Simulation summary

PBEsol (partly with r²SCAN force constants) + T-matrix predicts that Pt(Ga) in ZnInGaO4 (IGZO) (space group R3m, rhombohedral) (ordered model, neutral, 1 unpaired electron) (remark: not checked against measurements; leaves out scattering by the defect's spin or reorientation; the real, disordered material conducts heat much less well) has a lowest phonon scattering resonance frequency (sharp or broad) from phase-shift analysis of 1.6 THz. r²SCAN + T-matrix predicts that Mn(Al) in wurtzite aluminium nitride (space group P6_3mc, hexagonal) (charge -1, 5 unpaired electrons) (remark: not checked against measurements; the defect's scattering is probably a little low; a charged defect's resonance can depend on the cell's size; leaves out scattering by the defect's spin or reorientation) has a lowest phonon scattering resonance frequency (sharp or broad) from phase-shift analysis of 5.2 THz. HSE06 (partly with r²SCAN force constants) + T-matrix gives As(i) in zinc-blende carborundum (charge +1, 2 unpaired electrons) (remark: not checked against measurements; the defect's scattering is probably a little low; a charged defect's resonance can depend on the cell's size; leaves out scattering by the defect's spin or reorientation; rough, as a distortion around the defect is nearly unstable) a lowest phonon scattering resonance frequency (sharp or broad) from phase-shift analysis of 4.0 THz. PBEsol (partly with r²SCAN force constants) + T-matrix predicts that interstitial H in BN (space group F-43m) (neutral, 1 unpaired electron) (remark: not checked against measurements; leaves out scattering by the defect's spin or reorientation; from a small supercell, whose images affect the defect strongly) has a lowest phonon scattering resonance frequency (sharp or broad) from phase-shift analysis of 13 THz. r²SCAN + T-matrix predicts that O on Sb's site in AlSb (space group F-43m) (charge -1, O relaxed off the site) (remark: not checked against measurements; the defect's scattering is probably a little low; a charged defect's resonance can depend on the cell's size) has a lowest phonon scattering resonance frequency (sharp or broad) from phase-shift analysis of 3.1 THz. r²SCAN + T-matrix predicts that B(Mg) in rock-salt magnesium monoxide (neutral, 1 unpaired electron, B relaxed off the site) (remark: not checked against measurements; leaves out scattering by the defect's spin or reorientation) has a lowest phonon scattering resonance frequency (sharp or broad) from phase-shift analysis of 6.8 THz. PBEsol (partly with r²SCAN force constants) + T-matrix gives Cu(i) in zinc-blende gallium monoarsenide (charge +1) (remark: not checked against measurements; the defect's scattering is probably a little low; a charged defect's resonance can depend on the cell's size; rough, as an atom is too loosely held to be harmonic; rough, as it relaxed to another structure than r2SCAN's; that move may be an artifact of one k-point) a lowest phonon scattering resonance frequency (sharp or broad) from phase-shift analysis of 1.2 THz. HSE06 (partly with r²SCAN force constants) + T-matrix predicts that Ni(i) in wurtzite zinc monoxide (charge +2, 2 unpaired electrons) (remark: not checked against measurements; the defect's scattering is probably a little low; a charged defect's resonance can depend on the cell's size; leaves out scattering by the defect's spin or reorientation) has a lowest phonon scattering resonance frequency (sharp or broad) from phase-shift analysis of 2.3 THz. HSE06 (partly with r²SCAN force constants) + T-matrix predicts that Sb on C's site in C (space group Fd-3m) (charge +1) (remark: not checked against measurements; from a small supercell, whose images affect the defect strongly) has a lowest phonon scattering resonance frequency (sharp or broad) from phase-shift analysis of 6.7 THz. HSE06 (partly with r²SCAN force constants) + T-matrix predicts that In(Al) in zinc-blende aluminum monophosphide (space group F-43m, cubic) (neutral) (remark: not checked against measurements) has a lowest phonon scattering resonance frequency (sharp or broad) from phase-shift analysis of 2.5 THz. r²SCAN + T-matrix predicts that As(i) in corundum (aluminum(III) oxide) (charge +3) (remark: not checked against measurements; the defect's scattering is probably a little low; a charged defect's resonance can depend on the cell's size) has a lowest phonon scattering resonance frequency (sharp or broad) from phase-shift analysis of 5.2 THz. HSE06 (partly with r²SCAN force constants) + T-matrix gives As(N) in wurtzite gallium mononitride (space group P6_3mc, hexagonal) (charge +1, 1 unpaired electron) (remark: not checked against measurements; the defect's scattering is probably a little low; a charged defect's resonance can depend on the cell's size; leaves out scattering by the defect's spin or reorientation; rough, as its electronic state depends on the k-points) a lowest phonon scattering resonance frequency (sharp or broad) from phase-shift analysis of 3.0 THz.